Calculated properties

With BEEF-vdW, we obtain for Mg2HgZnSe4 (P-4m2) a directional harmonic mean hole mass ⟨1/m_h*⟩⁻¹ of 0.326 mₑ, a polycrystalline shear modulus in the Voigt-Reuss-Hill approximation of 16.30 GPa, a Young's modulus E in the Hill approximation of 43.51 GPa, a C11 of 71.08 GPa and a C12 of 23.62 GPa.
Calculations on Mg₂AgGaS₄ (#121) with DFT-PBEsol yield a polycrystalline shear modulus in the Voigt-Reuss-Hill approximation of 19.55 GPa, a Young's modulus E in the Hill approximation of 53.21 GPa, a C11 of 81.13 GPa, a C12 of 58.17 GPa and a C13 of 55.53 GPa.
Calculations on Sr₃CaS₄ (#65) with hybrid DFT (HSE06) yield a computed E_gap of 3.43 eV.
Calculations on ScSbS2 (P1) with DFT (r2SCAN) yield a directional harmonic mean hole mass ⟨1/m_h*⟩⁻¹ of 0.401 mₑ.
Calculations on Zr2PdPtCu2In2 (P-4m2) with HSE12s yield an average volume per atom of 17.2 Å³/atom.
Calculations on RbLiMgS2 (I-4m2) with DFT (LDA) yield an average volume per atom of 21.6 Å³/atom.
With hybrid DFT (HSE06), we obtain for Cs₂LiTlCl₆ (#225) (+1.5% biaxial strain in the (001) plane) a computed E_gap of 2.82 eV.
With DFT (r2SCAN), we obtain for SrAgSCl (#129) (-2.4% uniaxial strain along [001]) an E_strain of 1.614 meV atom⁻¹ and a longitudinal stress in uniaxial tension (+) or compression (−) of -0.905 GPa.
Calculations on Mg2Hg2ZnS5 (R3m) with DFT-PBEsol yield a Debye temperature from elastic constants of 227.6 K.
With hybrid DFT (HSE06), we obtain for NbH (Cccm) (remark: doubtful: it includes the strain energy of another functional's geometry) a ΔE_f of -0.33 eV per atom.
With hybrid DFT (HSE06), we obtain for Cd₅S₃Se₂ (#119) a computed E_gap of 1.75 eV.
With hybrid DFT (HSE06), we obtain for Ti₂V₃C₄ (#12) a computed E_gap of 0.00 eV.
With DFT-PBEsol, we obtain for LaPd₂Al (#59) a polycrystalline shear modulus in the Voigt-Reuss-Hill approximation of 18.68 GPa, a Young's modulus E in the Hill approximation of 52.28 GPa, a VRH Poisson's ratio of 0.399, a longitudinal wave speed c_L in a polycrystal of 3.803 km s⁻¹, a polycrystalline transverse sound velocity of 1.557 km s⁻¹ and a Debye temperature from elastic constants of 192.0 K.
Calculations on Ga₂AlNP₂ (#44) with DFT (LDA) yield a ΔE_f of -0.52 eV per atom.
Calculations on ScSb₃S₆ (#148) with DFT-PBEsol yield a directional harmonic mean hole mass ⟨1/m_h*⟩⁻¹ of 0.691 mₑ and a highest zone-center phonon frequency of the computed cell of 360.9 1/cm.
Calculations on PbZn4SSe4 (R3m) with AM05 yield a ΔE_f of -0.50 eV per atom.
Calculations on MgZnGeS4 (I-4) (-2.4% uniaxial strain along [110]) with DFT (r2SCAN) yield a cell parameter along the c axis of 10.58 Å, a ρ_calc of 3.200 g cm⁻³, an average nearest-neighbor distance of 2.273 Å, a d_min(Zn–first shell) of 2.334 Å, a largest Zn–ligand distance in the first coordination shell of 2.336 Å and a strain averaged over the two transverse directions of 0.629 %.
With HSEsol, we obtain for ZrAuAl (P63mc) (on the lattice of ZrAuGa) a computed E_gap of 0.00 eV.
Calculations on YSc3O8 (Cm) with TM yield a computed E_gap of 3.49 eV.
With DFT (r2SCAN), we obtain for Ca₄SSe₃ (#65) (-3.6% biaxial strain in the (001) plane) a largest Ca–ligand distance in the first coordination shell of 2.950 Å and a strain perpendicular to the (001) plane of 2.318 %.
Calculations on CoSi (R-3m) with GAM yield a DOS within ~0.2 eV of E_F of 0.771 states/eV per atom and an average Fermi velocity of 3.386 10⁵ m/s.
With DFT-PBEsol, we obtain for CoPt₃Ni₄ (#123) a unit cell dimension a of 2.651 Å, a cell parameter along the c axis of 14.00 Å, a ρ_calc of 14.84 g cm⁻³ and an average nearest-neighbor distance of 2.539 Å.
Calculations on LiScPtSn (#216) (+1% biaxial strain in the (001) plane) with DFT (r2SCAN) yield an average volume per atom of 17.2 Å³/atom.
Calculations on HfMo3N4 (I4/mmm) with hybrid DFT (HSE06) yield an average volume per atom of 10.3 Å³/atom.
Calculations on SrMg₂Si₂ (#139) (on the lattice of BaMg2Si2) with HISS+SOC yield a DOS within ~0.2 eV of E_F of 0.149 states/eV per atom.
Calculations on La₂Cu₂Sn (#65) with hybrid DFT (HSE06) yield a DOS within ~0.2 eV of E_F of 0.647 states/eV per atom.
Calculations on Mg₃Te₂S (#9) with hybrid DFT (HSE06) (remark: doubtful: it includes the strain energy of another functional's geometry) yield an E_mix (ref. MgTe and MgS, both F-43m) of 26.39 meV atom⁻¹.
Calculations on AgCu₂Al (#139) with EAM (force field) (remark: without LO-TO splitting) yield a highest-frequency Γ mode without LO–TO splitting of 262 1/cm.
With DFT-PBEsol, we obtain for Ba₂CuPtGe₆ (#38) an average volume per atom of 20.8 Å³/atom.
Calculations on K₃Au₃H₄F₂ (#8) with DFT (r2SCAN) yield a ΔE_f of -0.88 eV per atom.
Calculations on Hf₂Sn (#69) with TM yield an average volume per atom of 21.2 Å³/atom.
With TM, we obtain for YSc2InN4 (Pmmm) (+0.75% biaxial strain in the (010) plane) a computed direct gap E_g,dir of 0.766 eV.